Calculated properties

carbon (Fd-3m), substitutional Ge atom neighboring a substitutional O atom, charge -1, spin 1/2, about C1 symmetry, nucleus: C with 4 C at 1.48 to 1.56 Å, 1.48 Å from the atom with the most spin | PBEsol on HSE06 geometries | isotropic ¹³C hyperfine coupling constant: -17.1 MHz | b(¹³C) (where A∥ = a + 2b): 1.58 MHz | spin-up minus spin-down electron count in the atom's Voronoi cell: 0.010 electrons
3C-silicon carbide, Mo substituting for Si, 3C polytype, charge 0, spin 1, about Td symmetry, nucleus: C with 3 Si at 1.87 Å and 1 Mo at 2.03 Å, 2.03 Å from the atom with the most spin, mean of 4 alike | PBEsol on HSE06 geometries | isotropic ¹³C hyperfine coupling constant: -10.4 MHz | b(¹³C) (where A∥ = a + 2b): -0.19 MHz | spin-up minus spin-down electron count in the atom's Voronoi cell: 0.047 electrons